Simulation summary

| formula | space group | system | method | remark | result |
|---|---|---|---|---|---|
| tetragonal ZnRu₃Hf₄ | P4/mmm | - | OFR2 | - | calculated E_gap 0.00 eV |
| hexagonal Zr₃O | P6₃22 | +1% (0001) biaxial strain | TASK | - | density of states N(E) averaged over approximately E_F ± 0.2 eV 0.542 states/eV per atom |
| Mn2NiPdAl4 | Pmmm | +1.5% biaxial strain in the (001) plane | DFT-PBEsol | - | density of states N(E) averaged over approximately E_F ± 0.4 eV 0.519 states/eV per atom; spin polarization near the Fermi level -28.90 %; maximum spin magnetic moment on a single atom 2.158 μB; strain energy per atom 4.078 meV/atom; mean in-plane stress σ_∥ (positive = tensile) 3.427 GPa |
| orthorhombic HfZnMgO₄ | Imma | - | DFT-r2SCAN | doubtful | hole effective mass (harmonic mean over directions) 1.261 m_e |
| Y2OsNiGe4 | Amm2 | - | DFT-r2SCAN | without LO-TO splitting | ω_max(Γ) 292 cm⁻¹ |
| hexagonal PdKCsSi₂ | P6̄m2 | - | SevenNet-0 (machine-learned potential) | - | volume 40.9 Å³/atom |
| monoclinic PdPtSi₂ | P2₁/m | +3.6% (010) biaxial strain | AM05 | - | density of states N(E) averaged over approximately E_F ± 0.2 eV 0.281 states/eV per atom |
| tetragonal CrHfN | P4/nmm | - | DFT-HSE06 | - | density of states N(E) averaged over approximately E_F ± 0.2 eV 0.330 states/eV per atom |